r2SCAN+rVV10 gives ZnBeGe2N4 in I-4, tetragonal a modulus of elasticity in shear of 124 GPa and a Young's modulus of 309 GPa.

DFT (r2SCAN) gives Mg6AgGa3 in P21/m a mean atomic volume of 19 A^3/atom.

HSE06+TS (on r2SCAN+D4's structures) gives Ta2Se in P4/nmm (scheme: MBD-FI, parts: layers) an exfoliation energy per unit area (HSE06+TS-vdW) of 67.5 meV/Å².

DFT (r2SCAN) gives Ti4GeSi7(012) in I2_12_12_1, orthorhombic an E_vac − E_F of 4.3 eV.